DFT results

KAg2F4 [I4/mmm] by DFT (r2SCAN) => net magnetization 0.0 Bohr magnetons per atom